Calculated properties

C substituting for Si at the (211) twin boundary in C11b WSi2, substituting for Si 0.2 Å from the boundary plane, one solute atom per 0.85 nm² | DFT-r2SCAN (remark: not checked against measurements; the solute relaxes over 1 Å off that site) | segregation energy from a substitutional site in bulk WSi2 (negative if bound) -0.58 eV